Calculated properties

r2SCAN with semicore states predicts that an O atom (bonded to 1 In and 3 Ga at 1.87 to 2.38 Å) in InGaZnO₄ (amorphous) (undefected host, quenched structure no. 5) (remark: such values missed their lab check; a learned potential made the glass) has a ¹⁷O quadrupolar coupling constant C_Q of 2.59 MHz.